First-principles data

## α-titanium(III) bromide
DFT-LDA results
D(E) averaged from about 0.2 eV below to about 0.2 eV above EF: 0.717 states/eV per atom
spin polarisation in the vicinity of the Fermi level: 99.76 %
maximum local spin moment: 1.056 μ_B

## MgCuAl2, (001) slab, about 14 Å thick, with Ge for the outermost Al
DFT-LDA results
D(E) averaged from about 0.2 eV below to about 0.2 eV above EF: 0.302 states/eV per atom

## HfTiS2Se2 (Pm), two-dimensional structure, 1 layer
PBE+D3(BJ) results
cleaving energy: 0.47 J m⁻²

## Ba2SrZr2Nb2O12 (R-3m)
DFT (PBEsol) results
mean atomic volume: 14.2 Å³/atom